DFT results

1. Cu2Pb4O5 (No. 15): r²SCAN+U formation enthalpy -1.09 eV per atom
2. IrRuLa2B2 (No. 4): DFT (PBEsol) atomic volume 18.6 Å^3/atom
3. Ca3GeCl3 (Pm-3m): r²SCAN+rVV10 mass density 2.62 g/cm^3, decomposition energy (negative if stable) 123 meV per atom, cohesive energy per atom 4.04 eV per atom, density of states at the Fermi energy 0.51 per eV per atom
4. TiRuO4 (Cmmm): DFT (r2SCAN) maximum local magnetic moment 1.04 μ_B, Js 0.00 T, magnitude of the spin polarization at the Fermi level 0.00 %, min(E_non-FM) − EFM -91 meV per magnetic atom
5. K10Ge(PO4)4 (P1): r²SCAN+rVV10 magnetic moment 0.00 μ_B/atom
6. MoVC2 (No. 194): DFT (r2SCAN) magnetic moment 0.00 μ_B/atom
7. Fe2Lu3Si3 (No. 63): DFT (r2SCAN) formation enthalpy -0.65 eV per atom
8. Fr4SeCl2 (Cmmm): DFT (r2SCAN) calculated electronic band gap 1.47 eV
9. ordered Zr0.25Ti0.75C (No. 166), spin-orbit: if heavy: DFT (r2SCAN) r2SCAN square-wire resistivity ρ (w = 8 nm, T = 300 K, any SOC correction included) 43.1 uOhm cm
10. Pt3As2Se9 (No. 157): r²SCAN+D4 shear modulus G 19 GPa, Young modulus 47 GPa
11. Ti2La2O7 (No. 4): r²SCAN, of the electrons alone, at long wavelengths optical birefringence 0.110, RI 2.273
12. Be2B2O5 (No. 44): DD-r²SCANH minimum direct energy gap less the fundamental gap with the dielectric-dependent hybrid DD-r²SCANH 0.00 eV